When a film of MoTe2(0001) [P63/mmc] on SrAl4O7(100) [C2/c] is calculated with r²SCAN+rVV10, the work of separation is 0.320 J/m², the shortest interfacial contact distance is 3.16 angstrom and the interface dipole barrier is 0.322 eV. We ran HSE06 with r²SCAN's spin-orbit shift on 1L-SnSb2Te4/1L-MoSi2N4 and found that its calculated energy gap of MoSi2N4 is 2.40 eV and its calculated energy gap of SnSb2Te4 is 0.585 eV.